| Crystal | Case | Method | Remark | Length of the new Si-O bond in the product [Å] |
|---|---|---|---|---|
| α-cristobalite SiO2(101) with 4.9 single silanols per nm² | reaction Zn-O-H* + SiH3(NiPr2) → Zn-O-SiH3* + HNiPr2 (next cycle's ligand exchange; following O-H* + ZnMe2 → O-ZnMe* + CH4 and then O-ZnMe* + H2O → O-Zn(OH)* + CH4; the grafted Zn is bonded to one O and one OH of the surface), 1.63 nm² cell | r²SCAN+rVV10 | the reference surface relaxed to a lower form | 1.69 |